Computed values

In3Bi3S2Se2Te5 (Cm); r2SCAN+D3(BJ); mass density 6.622 g/cm^3; mean nearest-neighbor separation 2.789 angstrom; lattice parameter a 21.79 angstrom; b 4.176 angstrom; cell parameter along the c axis 10.45 angstrom; angle between the a and c axes of the conventional cell 105.0 degrees